Computed values

According to r2SCAN+U, the (001) face of double perovskite Ca2FeSbO6 has a specific surface energy of 1.38 J m⁻². According to DFT-r2SCAN, RbSm2CuSe4 (space group Cmcm) has a ρ_calc of 5.79 g/cm3 and a decomposition energy ΔEd (compound minus competing phases) of -25 meV per atom. According to DFT-r2SCAN, Zr9C4O2 (space group C2/m) has a ρ_calc of 6.53 g/cm3, a decomposition energy ΔEd (compound minus competing phases) of 77 meV per atom, an atomisation energy per atom of 7.14 eV per atom and a density of states at the Fermi level of 0.54 per eV per atom. At the DFT-r2SCAN level, π-phase Mg3FeAl9Si5 shows an incompressibility of 91 GPa. According to the study of adsorption in HSE06+D4 (starting from r2SCAN's structures), the (001) face of Ba2Zn3Ge5 (space group P-4m2) has a N adsorption energy (HSE06+D4) of -0.09 eV. According to r2SCAN, from the Fermi surface, NdCu4Si2 (space group P4_2/mnm) has an average Drude plasma frequency of 3.99 eV. According to the study of doping limits (r2SCAN, against HSE06's band edges), wurtzite InN (space group P6_3mc) has an n-type doping limit below the conduction band minimum of -2.89 eV and a lowest Fermi level attainable by p-type doping, referenced to the VBM of 0.07 eV. According to DFT-r2SCAN, the (110) face of PdIn3 (space group Cmcm) has a specific surface energy of 0.63 J m⁻². According to DFT-HSE06, MgBe2Te3 (space group Cmc2_1) has a calculated band-gap energy of 3.13 eV. According to DFT-r2SCAN, Ga35CrN36 (space group Cm) has an incompressibility of 196 GPa. According to r2SCAN+rVV10, Zn4Se3S (space group Pmm2) has an average volume per atom of 21.6 Å3/atom. At the HSEsol level, Sc2GeSe4 (space group Fd-3m) shows a calculated band-gap energy of 1.20 eV.